Crystal & Symmetry & Case & Method & Lowest zone-center optical phonon frequency (negative if imaginary) [cm-1] \\
\hline
hexagonal Ga$_{2}$SeTe & P$\bar{6}$m2 & at 4 GPa & PBE+D3(BJ) & 30.27 \\